First-principles data

formula & case & theory & remark & total energy difference with respect to the polar Pca2_1 polymorph [meV per formula unit] \\
\hline
antipolar Pbca phase of ZrO2 with Lu and Nb substituted on 12.5% and 12.5% of the cation sites, respectively & fully relaxed, single Zr24Lu4Nb4O64 SQS & PBEsol & not checked against measurements & -10.3 \\
antipolar orthorhombic (Pbca) ZrO2 with Co on 6.25% of the cation sites and compensating vacancies on 3.12% of the O sites & stress-free, one quasi-random Zr30Co2O62 cell & LDA & not checked against measurements & -9.8 \\
nonpolar orthorhombic Pbcn polymorph of HfO2 at cation fractions of 6.25% Al and 6.25% Ta & fully relaxed, single Hf28Al2Ta2O64 SQS & LDA & not checked against measurements & 78.7 \\
antipolar ZrO2 (orthorhombic, Pbca, No. 61) with site occupancies of 3.12% La (cation) and 1.56% F (anion) & fully relaxed, single Zr31LaO63F SQS & r2SCAN & not checked against measurements & -9.1 \\
vacancy-compensated antipolar Pbca-Hf0.5Zr0.5O2 (12.5 cation% Y, 6.25 cation% Ge, 3.12% of O sites vacant) & fully relaxed, single Hf13Zr13Y4Ge2O62 SQS & r2SCAN+rVV10 & not checked against measurements & 0.5 \\
antipolar Pbca phase of ZrO2 with Al and Ta substituted on 3.12% and 3.12% of the cation sites, respectively & fully relaxed, single Zr30AlTaO64 SQS & LDA & not checked against measurements & -9.4 \\
dual cation-doped m-HfO2 (P21/c) with Y on 12.5% and Si on 6.25% of cation sites and charge-compensating vacancies on 3.12% of O sites & fully relaxed, single Hf26Y4Si2O62 SQS & HSE06 on r2SCAN+rVV10 geometries & not checked against measurements; the polar phase is strongly distorted & -30.2 \\
dual cation-doped m-HfO2 (P21/c) with Gd on 6.25% and Sc on 6.25% of cation sites and charge-compensating vacancies on 3.12% of O sites & fully relaxed, single Hf28Gd2Sc2O62 SQS & HSE06 on r2SCAN+rVV10 geometries & not checked against measurements & -57.3 \\
antiferroelectric orthorhombic (Pbca) HfO2 doped with nitrogen at 3.12% of the anion sites and compensated by vacancies at 1.56% of the oxygen sites & Hf32O61N2 supercell, zero stress & LDA & not checked against measurements & -14.9 \\
manganese-doped o-HfO2 (Pbcn), dopant content 6.25% of cation sites, compensating oxygen-vacancy content 3.12% of oxygen sites & fully relaxed, single Hf30Mn2O62 SQS & r2SCAN+rVV10 & not checked against measurements & 95.6 \\
tetragonal (P42/nmc) Hf0.5Zr0.5O2 with La on 6.25% of the cation sites, Ti on 3.12% of the cation sites and compensating vacancies on 1.56% of the O sites & stress-free, one quasi-random Zr15Hf14La2TiO63 cell & PBEsol & the same calculation in r2SCAN+rVV10 missed its lab check & 2.9 \\
tetragonal (P42/nmc) Hf0.5Zr0.5O2 with Ba on 9.38% of the cation sites and compensating vacancies on 4.69% of the O sites & stress-free, one quasi-random Zr15Hf14Ba3O61 cell & PBEsol & the same calculation in r2SCAN+rVV10 missed its lab check; a more distorted form of the stress-free polar phase is lower; the tetragonal cell is distorted, and is tetragonal only on average & -43.9 \\
antipolar orthorhombic Pbca ZrO2 with a silicon cation fraction of 6.25% & fully relaxed, single Zr30Si2O64 SQS & PBEsol & not checked against measurements & 21.3 \\
antipolar orthorhombic Pbca HfO2 with a cerium cation fraction of 12.5% & fully relaxed, single Hf28Ce4O64 SQS & r2SCAN & not checked against measurements & -5.3 \\
antipolar orthorhombic (Pbca) Hf0.5Zr0.5O2 with Sc on 6.25% of the cation sites, compensating vacancies on 1.56% of the O sites and uncompensated vacancies on 3.12% of the O sites & stress-free, one quasi-random Hf15Zr15Sc2O61 cell & LDA & not checked against measurements & -13.3 \\
Hf0.5Zr0.5O2 in the tetragonal P42/nmc structure with La replacing 12.5% of the cations and F replacing 6.25% of the anions & fully relaxed, single Hf14Zr14La4O60F4 SQS & r2SCAN & the same calculation in r2SCAN+rVV10 missed its lab check; the tetragonal cell is distorted, and is tetragonal only on average & 14.1 \\